Simulation summary

| Formula | Symmetry | System | Method | Maximum local spin moment [μ_B] |
|---|---|---|---|---|
| Cr2TiNbN4 | P2/m, No. 10 | ↑↑↓ | DFT-HSE06 | 2.599 |